Simulation summary

ZrTiNbAs [I-4]
functional: r2SCAN
net spin moment: 0.00 μB/atom

BaRu2O6 [Fm-3m]
functional: r2SCAN
net spin moment: 0.00 μB/atom

CrTiP2N6 [C2/c]
functional: r2SCAN
net spin moment: 0.00 μB/atom

ordered K0.5Na0.5C [Pnma]
functional: r2SCAN
net spin moment: 0.00 μB/atom

SrSmIr [Pnma]
functional: r2SCAN
remark: 4f moments left out
net spin moment: 0.00 μB/atom

LaCoO2 [R-3m]
functional: r2SCANh
net spin moment: 0.00 μB/atom

alpha-CdCrO4
functional: r2SCAN
net spin moment: 0.00 μB/atom

La3Sn2I [C2/m]
functional: PBE
net spin moment: 0.00 μB/atom